Crystal, Space group, Functional, Theoretical energy gap [eV]
monoclinic ScInSi₂O₇, C2, LDA, 3.58